Calculated properties

At the r2SCAN ΔSCF on r2SCAN+rVV10 geometries level, a surface Al atom (bonded to 5 O; 1.4 Å below the adsorbate-free surface's top heavy atom) beside the adsorbed product of the step OH* + EtSH → SEt* + H2O on hydroxylated α-Al2O3(0001) surface with 15.3 bridging OH groups per nm² (surface concentration Γ = 0.73 nm⁻²) (remark: its lab check passed, but had no case like this; the product may have lower forms) shows an Al 2p3/2 binding energy shift relative to the substrate peak of 0.42 eV, a ΔBE_initial(Al 2p3/2) vs. substrate peak of 0.32 eV and a final-state relaxation term in BE(Al 2p3/2) − BE(substrate Al 2p3/2) of 0.10 eV.